Pca2_1 HfO₂ (111) slab in vacuum (4 cation layers), polar axis c, with 1 × (OH⁻ added on the positive face and H⁺ added on the negative face) per 45 Å² cell / r2SCAN+rVV10 (remark: not checked against measurements; sensitive to the arrangement of H) / vacuum level on the side the polarization points toward minus that on the opposite side: 0.43 eV / ionisation energy change ΔIE from the bare film (bulk band-edge reference, two-face average): -0.59 eV
a free-standing (011) film of 8 cation layers cut from polar orthorhombic (Pca21) Hf0.5Zr0.5O2, polar axis c, Hf and Zr in alternate planes, with 1 NH3 taken up on each face per 37 Å² cell / PBEsol on r2SCAN+rVV10 geometries (remark: not checked against measurements; it may have no barrier to the lower form; sensitive to the arrangement of H; only metastable) / vacuum level on the side the polarization points toward minus that on the opposite side: -1.91 eV
a free-standing (101) film of 8 cation layers cut from polar orthorhombic (Pca21) ZrO2, polar axis c, 1×2 cell, with 3 × (OH⁻ added on the positive face and H⁺ added on the negative face) per 74 Å² cell / r2SCAN+rVV10 (remark: not checked against measurements; sensitive to the arrangement of H) / vacuum level on the side the polarization points toward minus that on the opposite side: 0.92 eV / ionisation energy change ΔIE from the bare film (bulk band-edge reference, two-face average): -0.80 eV